PET-MAD-S 1.6+D3(BJ) (machine-learned potential) predicts that a nanosheet of 3R-MoS₂ (R3m) (1 monolayer) has a cleaving energy of 0.47 J/m2.
GGA-PBE predicts that Sb(Pb) in tetragonal Pb₂HfTiO₆ (I4mm) (sublattice concentration 1/8) (remark: doubtful: the moment doesn't fit the electron count, so bands are partly filled on this k-mesh) has a theoretical maximum bandgap in the neighbourhood of the Fermi energy of 2.361 eV and a theoretical E_LUMO − E_HOMO of 0.000 eV.
RPBE gives the (0001) surface plane of hexagonal Ag₃As (P6₃/mmc) (7.2 Å thick) a vacuum work function of 4.48 eV.
r²SCAN predicts that the (100) surface plane of monoclinic Ta₄NbC₅ (C2/m) (9.1 Å thick) has a density of states N(E) averaged over approximately EF ± 0.2 eV of 0.257 states/eV per atom.